Computed values

[DFT (r2SCAN)] tetragonal RuSi2Ti2 (P4/mbm), (1 0 0)-oriented surface, thickness t = 6.1 Å: work function = 4.35 eV